compound	symmetry	case	functional	remark	result	experimental value
fluorinated bixbyite In$_2$O$_3$(111) at a bridging F coverage of 3.4 nm⁻²	-	C atom (in C5H7O2; bonded to 3 H and C; one of 2 alike) of reacted acetylacetone (enol) (split into C5H7O2 (on In) and H (on O)), adsorption density 0.56 nm⁻²	HSE06 ΔSCF on r2SCAN+rVV10 geometries	not checked against measurements; other products may be lower	core-level C 1s binding-energy shift (relative to C bonded to 3 H and C in gaseous Hacac, a mean over 2 such atoms) -0.82 eV	-
Zn-substituted BaTiO$_3$ perovskite (1 Zn replacing Ti, 1 O vacancy, 8-f.u. cell)	-	most favorable arrangement found, cell and ions relaxed, space group Cm (No. 8), referred to pseudo-cubic axes a ≤ b ≤ c	r2SCAN+rVV10	this method missed its lab check; the cell is polar, so this may be a frozen ferroelectric's response	soft-mode frequency along a 132 cm-1; soft-mode frequency along b 132 cm-1; soft-mode frequency along c 162 cm-1; soft-mode share of the ionic permittivity along a 0.21; soft-mode share of the ionic permittivity along b 0.21; soft-mode share of the ionic permittivity along c 0.11	-
elementary step NH$_3$* → NH$_2$* + H* on NiAl(110) (Al/Ni termination, NH precoverage 6.4 nm⁻²)	-	in-plane cell area 0.94 nm²	harmonic transition-state theory on r2SCAN+rVV10//rev-vdW-DF2	the same calculation in rev-vdW-DF2 missed its lab check on clean surfaces' barriers	log10 of the backward rate constant in s⁻¹ (300 °C, per site at unit coverages) 1.1; log10 of the reaction probability per collision from the gas (300 °C, if the layer doesn't block it) -4.8	-
insertion RhCl3(g) + GeH2(g) → Rh(GeH2Cl)Cl2(g)	-	-	ωB97M-V//ωB97X-D3(BJ)	this method missed its lab check on transition metals' reaction enthalpies; a ground state's spin is unsure	reaction enthalpy at 298 K -321.2 kJ/mol; Gibbs energy of reaction at 100 °C and 1 bar -271.8 kJ/mol; Gibbs energy of reaction at 200 °C and 1 bar -257.8 kJ/mol; Gibbs energy of reaction at 300 °C and 1 bar -243.8 kJ/mol; Gibbs energy of reaction at 400 °C and 1 bar -229.9 kJ/mol	-
substrate-free ZrO$_2$ film 6 cation layers thick, cut parallel to the (100) plane of the non-polar Pbcn crystal	-	indexed in a 5.0 × 5.6 × 5.2 Å basis, double-sided HF adsorption, 1 per side per 29 Å² cell	r2SCAN+rVV10	not checked against measurements; the Pbcn crystal isn't quite a minimum; sensitive to the arrangement of H	magnitude of the difference between its faces' vacuum levels 0.00 eV	-
Ru(0001)-(2×2) with 0.25 ML of O in hcp sites	-	N atom (bonded to 2 C and Hf; N-C 1.45 to 1.46 Å, N-Hf 2.06 Å) of intact adsorbed Hf(NEt2)4, adsorption density 0.57 nm⁻²	r2SCAN on r2SCAN+rVV10 geometries	-	Bader charge of N (ground state) -1.28 e	-
reaction (Cp)* → cyclo[CCHCHCHCH]* + H* on Si-terminated PtSi(011) (axes b < a < c) precovered with 15.8 Si per nm²	-	in-plane cell area 1.58 nm²	harmonic transition-state theory on optB88-vdW//rev-vdW-DF2	the same calculation in rev-vdW-DF2 missed its lab check on clean surfaces' barriers; the surface itself rearranges; the layer rearranges into a lower form than its reference; an adsorbed state may be short-lived; the search may have missed a lower arrangement of the layer	log10 of the backward rate constant in s⁻¹ (300 °C, per site at unit coverages) -1.4	-
transition state of the gas-phase silylation YCp3 + SiH4 → Y(SiH3)Cp2 + CpH	-	singlet-state reaction	ωB97X-D3(BJ)	-	H-C distance (forming bond) 1.28 Å; H-C Mayer bond order (forming bond) 0.53	-
scandium (Sc)	P6$_3$/mmc	(10$\bar{1}$0) surface plane, relaxed 1×1 slab, 17.3 Å thick, cleaved across a 1.92 Å interlayer gap	r2SCAN	a lower, probably false magnetic state was set aside	work function 3.6 eV	Sc (hcp, P63/mmc): work function 3.5 eV
a-In-Zn-O (cation ratio In:Zn = 5:1)	-	O atom (neighbours In at 2.10 Å (which has 5 O), In at 2.22 Å (6 O), In at 2.28 Å (6 O), In at 2.31 Å (5 O); 2.45 Å from the defect) at an O vacancy holding one H (charge +1; as H on metal; the missing O was bonded to 3 In and 1 Zn; nearest metals In at 1.8 Å, In at 2.0 Å, Zn at 2.2 Å, In at 2.4 Å and In at 3.4 Å)	LAK on r2SCAN geometries	such values missed their lab check; a learned potential made the glass; includes a lasting rearrangement of the glass; the sign means little, as η is near 1	quadrupole coupling C_Q of ¹⁷O 1.09 MHz; field-gradient asymmetry η 0.97	-
a-Ga-Zn-O (cation ratio Ga:Zn = 1:5)	-	O atom (bonded to 4 Zn; 1.88 Å from the defect) at an O vacancy (charge +2; the missing O was bonded to 4 Zn; nearest metals Zn at 1.6 Å, Zn at 1.9 Å, Zn at 2.2 Å, Zn at 2.5 Å and Zn at 3.1 Å)	r2SCAN	not checked against measurements; a learned potential made the glass; includes a lasting rearrangement of the glass; without the cell's charged background, about 0.2 eV higher per unit of positive charge; with the core hole its sign may differ	initial-state O 1s binding-energy shift (relative to its element's mean in the defect-free film) -0.07 eV; initial-state O 1s binding-energy shift (relative to the same atom without the defect) 0.35 eV	-
a-In-Zn-O (cation ratio In:Zn = 1:3)	-	O atom (bonded to 4 Zn at 1.89 to 2.08 Å), no defects, quench #5	r2SCAN	such values missed their lab check; a learned potential made the glass	quadrupole coupling C_Q of ¹⁷O 2.46 MHz; field-gradient asymmetry η 0.08	-